Computed values

r2SCAN run on Ta3Co2Si (space group #227) finished: computed Eg = 0.0 eV
HSE06 run on Cs2LiScBr6 (space group #225) finished: computed Eg = 4.4 eV
r2SCAN run on Na4SiO4 (space group #63) finished: computed Eg = 3.8 eV
r2SCAN run on LaFeNi4 (space group #194) finished: computed Eg = 0.0 eV
HSE06 run on Tl2(BF4)F (space group #121) finished: computed Eg = 2.9 eV
HSE06 run on alpha-V2O5 (space group Pmmn) finished: computed Eg = 3.4 eV [experiment: band gap 2.2 eV]
HSE06 run on La2ZnPtO6 (space group #148) finished: computed Eg = 3.5 eV
PBE run on GdMg4 (space group #166) finished: computed Eg = 0.0 eV